Bi2BaCsO6 (space group Fm-3m, #225); r2SCAN+rVV10; net spin moment 0.00 Bohr magnetons per atom